DFT results

amorphous InGaZnO4, In atom (bonded to 5 O; 2.41 Å from the defect) at an O vacancy holding two H (charge +2; as one H on metal and a hydroxyl; the missing O was bonded to 2 Ga and 1 Zn; nearest metals Ga at 2.0 Å, Zn at 2.1 Å, Ga at 2.5 Å, Ga at 3.1 Å and In at 3.4 Å) | r2SCAN meta-GGA (remark: not checked against measurements; a learned potential made the glass; without the cell's charged background, about 0.2 eV higher per unit of positive charge; with the core hole its sign may differ) | In 1s binding energy shift in the initial-state approximation, relative to the In mean in the pristine film 0.33 eV | initial-state In 1s core-level shift (CLS) from the same atom's binding energy in the pristine structure 0.56 eV